Computed values

LDA predicts that Ba3 S2 Te1 (Pnma) (compare: mixture) has a DFT-LDA atomic volume of 33.87 Å^3/atom and a formation energy in the local density approximation of -2.031 eV per atom.
LDA gives Li1 Lu1 O2 (I4₁/amd) (compare: structure) a DFT-LDA atomic volume of 11.28 Å^3/atom and a formation energy in the local density approximation of -3.238 eV per atom.
LDA gives Co1 Nb1 Y1 (P4/nmm) (compare: mixture) a DFT-LDA atomic volume of 18.81 Å^3/atom and a formation energy in the local density approximation of -0.183 eV per atom.
LDA predicts that Cu3CdAs4 (I-42m) (compare: mixture) has a DFT-LDA atomic volume of 20.06 Å^3/atom and a formation energy in the local density approximation of 0.277 eV per atom.
LDA predicts that Ti2B (I4/mcm) (compare: mixture) has a DFT-LDA atomic volume of 11.92 Å^3/atom and a formation energy in the local density approximation of -0.428 eV per atom.
LDA predicts that Nb1 Os8 Ta1 (C2) (compare: mixture) has a DFT-LDA atomic volume of 14.34 Å^3/atom and a formation energy in the local density approximation of -0.109 eV per atom.
LDA gives Mo1 Nb2 Si2 (P4/mbm) (compare: mixture) a DFT-LDA atomic volume of 14.82 Å^3/atom and a formation energy in the local density approximation of -0.600 eV per atom.
LDA gives Cd1 Hg1 Mn2 (I4/mmm) (compare: mixture) a DFT-LDA atomic volume of 15.68 Å^3/atom, a formation energy in the local density approximation of 0.471 eV per atom and a maximum local magnetic moment (LDA) of 3.34 μB.